Calculated properties

LiCoNbSe4 (R3m)
functional: DFT (r2SCAN)
net magnetization: 0.00 μB/atom

LaZnSbO (P4/nmm)
functional: r²SCAN+rVV10
ΔHf: -1.96 eV per atom

Tl2ZrCl6 (P2_1/c)
functional: r²SCAN+rVV10
V/N: 27.4 A^3/atom

Mg3OsH8 (P-3m1)
functional: DFT (r2SCAN)
calculated energy band gap: 3.56 eV

LaMgAs (P4/nmm)
functional: DFT (r2SCAN)
net magnetization: 0.00 μB/atom

LiGeBr3 (R-3)
functional: r²SCAN+rVV10
ΔHf: -1.00 eV per atom

LiAlW2O8 (P-4m2)
functional: evGW0
calculated energy band gap: 7.08 eV

MgGeAs (Cmcm)
functional: r²SCAN, from the optical spectrum
free-carrier plasma frequency ωp: 4.27 eV

K2SnAs2 (Ibam)
functional: r²SCAN+rVV10
V/N: 33.1 A^3/atom

PbIBr (P2_1/m)
functional: r²SCAN, of the electrons alone, at long wavelengths
birefringence: 0.323
refractive index: 2.257

Ba2SrNbO5(OH) (P2_1)
functional: DD-r²SCANH with spin-orbit coupling
calculated energy band gap: 6.22 eV

LaMg3Zn2 (P6/mmm)
functional: DFT (PBEsol)
ΔHf: -0.15 eV per atom

NaGe2N3 (Cmc2_1)
functional: r²SCAN+rVV10 with independent particles and HSE06's gap, where absorption reaches 1 per μm
remark: by direct transitions alone, 0.18 eV above the indirect gap
threshold energy hν for an absorption coefficient of 1 per micron: 4.25 eV

LaCu3BeSi (P-6m2)
functional: DFT (PBEsol)
ΔHf: -0.24 eV per atom

Cs2(CN)(N3) (Pnma)
functional: DFT (r2SCAN)
V/N: 24.7 A^3/atom

BaPbSn (P-3m1)
functional: r²SCAN+rVV10
density: 7.08 g cm⁻³
energy relative to competing phases: 7 meV atom⁻¹